{"formula": "Si(100)-(2×1), with one F on each dimer atom", "case": "etch step (*Si)2SnF2 + F2(g) → (*Si)SnF3 + *SiF (F2 breaking the Sn-Si back bond; once the site has reacted with 1 F2; Sn in place of the reacting Si atom), 1.18 nm² cell", "xc": "r2SCAN+rVV10", "zero-point energy difference, product minus isolated reactants [eV]": 0.05}